PBEsol run on stannite Cu2ZnGeSe4 [I-42m], Ti substituting for Cu, 1 in 8 (remark: doubtful) finished: net spin moment of the cell = 0.409 μB, largest spin moment on one atom = 0.218 μB
r²SCAN+rVV10 run on IrO12Sc6 [R-3], v_O (q = 0) (3-fold site), 38-atom cell finished: net spin moment of the cell = 4 μB, largest spin moment on one atom = 1.000 μB